First-principles data

Al3As2P (Imm2) by PBEsol => static dielectric constant ε0 11.1
tetragonal MgZnTe₂ (P4̄m2, No. 115), (001) biaxial strain, ε = -2.25% by PBEsol => static dielectric constant ε0 9.6
tetragonal Na₃CuCl₄ (I4̄2m, No. 121) by PBEsol => static dielectric constant ε0 4.4
rhombohedral ZnIn₂SnO₆ (R3, No. 146), uniaxial [0001] strain of -1.2% by r2SCAN => static dielectric constant ε0 13.1